Simulation summary

compound, space group, system, functional, average volume per atom [Å3/atom]
In3GaAs2Sb2, Cm, -, r2SCAN meta-GGA, 30
GeSi7, Amm2, -, Tersoff (force field), 20
Mg3ZnCd2S3Se3, Cm, -, DFT (PBE), 25
cubic double perovskite Cs2AgInBr6, -, at 1.5 GPa, PW91, 33
Y2ScInN4, I4/mmm, -, DFT (PBE), 14
PtPdNi2Si4, Pm, -, CHGNet 0.3.0 (machine-learned potential), 14
In2Al2N3P, Pmm2, +0.75% biaxial strain in the (001) plane, r2SCAN meta-GGA, 15
Ta4WVC6, P3m1, -, DFT (PBE), 11